At the ωB97X-D3(BJ) level, gaseous IBr (name: iodine monobromide) shows an iodine–bromine distance of 2.447 Å.